Simulation summary

Calculations on amorphous Si57Mg37B6 oxynitride with 54% N with r2SCAN with HSE06's shift (remark: a learned potential made the glass) yield a calculated band gap energy by the Tauc method of 4.831 eV and a refractive index at 633 nm of 1.801. Calculations on amorphous In₀.₆₆Sn₀.₂₄W₀.₁O₁.₇₇ with r2SCAN with HSE06's shift (remark: a learned potential made the glass) yield a calculated band gap energy by the Tauc method of 2.727 eV and a refractive index at 633 nm of 2.088. Calculations on amorphous In20Ge19Te61 with r2SCAN with HSE06's shift (remark: a learned potential made the glass; this method failed a lab check: Tauc gap, between like materials) yield a calculated band gap energy by the Tauc method of 0.565 eV. Calculations on amorphous Ge₀.₁₄As₀.₁₅Te₀.₂Se₀.₅₁ with r2SCAN with HSE06's shift (remark: a learned potential made the glass; this method failed a lab check: Tauc gap, between like materials) yield a calculated band gap energy by the Tauc method of 1.240 eV. Calculations on amorphous Ti₀.₇₇Ta₀.₁₃Bi₀.₀₅Ga₀.₀₅O₂.₀₂ with r2SCAN with HSE06's shift (remark: a learned potential made the glass) yield a calculated band gap energy by the Tauc method of 4.035 eV and a refractive index at 633 nm of 2.363. With r2SCAN with HSE06's shift, we obtain for amorphous Sb34Te36S30 (remark: a learned potential made the glass; this method failed a lab check: Tauc gap, between like materials) a calculated band gap energy by the Tauc method of 0.927 eV. With r2SCAN with HSE06's shift, we obtain for amorphous Al₀.₇₃Sc₀.₂₇O₁.₅ (remark: a learned potential made the glass) a calculated band gap energy by the Tauc method of 5.922 eV and a refractive index at 633 nm of 1.799. With r2SCAN with HSE06's shift, we obtain for amorphous Ge34As32Te34 (remark: a learned potential made the glass; this method failed a lab check: Tauc gap, between like materials) a calculated band gap energy by the Tauc method of 0.561 eV.